{"formula": "ZrMnS3", "sg": "P21/m", "case": "(100)-oriented surface, 13.9 Å thin film", "xc": "DFT-HSE06", "remark": "doubtful: this k-mesh is coarse for a metal", "vacuum work function [eV]": 5.25}